Computed values

BaCr2O5 (space group Pmmn); PBEsol+DMFT; largest lasting magnetic moment of any d shell in the paramagnetic regime 1.915 μ_B; max. d-shell μ_inst 2.285 μ_B
Co3Pt (space group I4/mmm), -4.5% uniaxial deformation along [001], cell otherwise fixed; PBEsol+DMFT; largest lasting magnetic moment of any d shell in the paramagnetic regime 0.755 μ_B; max. d-shell μ_inst 1.616 μ_B; quasiparticle mass renormalization 2.082
Co2Pt2PdNi (space group P4mm), biaxial ε∥ = +0.75%, (001) plane; PBEsol+DMFT; largest lasting magnetic moment of any d shell in the paramagnetic regime 1.610 μ_B; max. d-shell μ_inst 1.902 μ_B; quasiparticle mass renormalization 3.398
Ni8Cd (space group I4/mmm); PBEsol+DMFT; largest lasting magnetic moment of any d shell in the paramagnetic regime 0.307 μ_B; max. d-shell μ_inst 1.026 μ_B; quasiparticle mass renormalization 2.322
Ti5Al2CN2 (space group R-3m); PBEsol+DMFT; largest lasting magnetic moment of any d shell in the paramagnetic regime 0.134 μ_B; max. d-shell μ_inst 1.562 μ_B; quasiparticle mass renormalization 1.171
Co2Au2InSb (space group P-6m2); PBEsol+DMFT; largest lasting magnetic moment of any d shell in the paramagnetic regime 0.467 μ_B; max. d-shell μ_inst 1.414 μ_B; quasiparticle mass renormalization 1.675
Ba3RuSb2O6 (space group P-3m1); PBEsol+DMFT; largest lasting magnetic moment of any d shell in the paramagnetic regime 0.045 μ_B; max. d-shell μ_inst 0.986 μ_B; quasiparticle mass renormalization 1.030
TiTe3 (space group P4/mmm); PBEsol+DMFT; largest lasting magnetic moment of any d shell in the paramagnetic regime 1.944 μ_B; max. d-shell μ_inst 2.218 μ_B; quasiparticle mass renormalization 5.018
CoAu3 (space group I4/mmm); PBEsol+DMFT (remark: not the ground state); largest lasting magnetic moment of any d shell in the paramagnetic regime 1.833 μ_B; max. d-shell μ_inst 1.937 μ_B
Ba4Sr6NiPd (space group Pmmm); PBEsol+DMFT; largest lasting magnetic moment of any d shell in the paramagnetic regime 0.000 μ_B; max. d-shell μ_inst 0.749 μ_B; quasiparticle mass renormalization 1.001
VPtAl (space group P6_3/mmc), lattice parameters set to MnPtAl values; PBEsol+DMFT; largest lasting magnetic moment of any d shell in the paramagnetic regime 1.804 μ_B; max. d-shell μ_inst 2.504 μ_B
ZrPdGa (space group P6_3/mmc); PBEsol+DMFT; largest lasting magnetic moment of any d shell in the paramagnetic regime 0.011 μ_B; max. d-shell μ_inst 0.796 μ_B; quasiparticle mass renormalization 1.008
CuCrO2 (space group P63/mmc); PBEsol+DMFT; largest lasting magnetic moment of any d shell in the paramagnetic regime 2.915 μ_B; max. d-shell μ_inst 3.058 μ_B
SrCu2AsF8 (space group P-1); PBEsol+DMFT; largest lasting magnetic moment of any d shell in the paramagnetic regime 0.959 μ_B; max. d-shell μ_inst 0.991 μ_B
FeAlGe (space group Pnma); PBEsol+DMFT; largest lasting magnetic moment of any d shell in the paramagnetic regime 0.823 μ_B; max. d-shell μ_inst 1.795 μ_B; quasiparticle mass renormalization 2.841
Ru2Sb3 (space group R-3c), lattice parameters set to Fe2Sb3 values; PBEsol+DMFT; largest lasting magnetic moment of any d shell in the paramagnetic regime 0.058 μ_B; max. d-shell μ_inst 1.378 μ_B; quasiparticle mass renormalization 1.087
C14H24N2NiO15P4 (space group C2/c), pressurized to 2 GPa; PBEsol+DMFT; largest lasting magnetic moment of any d shell in the paramagnetic regime 1.847 μ_B; max. d-shell μ_inst 1.891 μ_B
Fe5Ge2 (space group Ibam); PBEsol+DMFT; largest lasting magnetic moment of any d shell in the paramagnetic regime 2.070 μ_B; max. d-shell μ_inst 2.451 μ_B
CsRbMnCl4Br2 (space group I-4m2), lattice parameters set to CsKMnCl4Br2 values; PBEsol+DMFT; largest lasting magnetic moment of any d shell in the paramagnetic regime 3.299 μ_B; max. d-shell μ_inst 3.506 μ_B
SrCa3Co2Ag2N2 (space group Fmmm); PBEsol+DMFT; largest lasting magnetic moment of any d shell in the paramagnetic regime 0.402 μ_B; max. d-shell μ_inst 1.495 μ_B; quasiparticle mass renormalization 1.466
VSe (space group P63/mmc), +1% biaxial strain in the (0001) plane; PBEsol+DMFT (remark: not the ground state); largest lasting magnetic moment of any d shell in the paramagnetic regime 2.952 μ_B; max. d-shell μ_inst 3.099 μ_B
face-centered cubic Rh, uniaxial strain ∥ [111]: +1.2%; PBEsol+DMFT; largest lasting magnetic moment of any d shell in the paramagnetic regime 0.130 μ_B; max. d-shell μ_inst 1.327 μ_B; quasiparticle mass renormalization 1.228
LaCrO4 (space group C2/c); PBEsol+DMFT; largest lasting magnetic moment of any d shell in the paramagnetic regime 0.950 μ_B; max. d-shell μ_inst 1.795 μ_B; quasiparticle mass renormalization 2.328
3R-MoSe2, uniaxial strain ∥ [0001]: -1%; PBEsol+DMFT; largest lasting magnetic moment of any d shell in the paramagnetic regime 0.000 μ_B; max. d-shell μ_inst 1.749 μ_B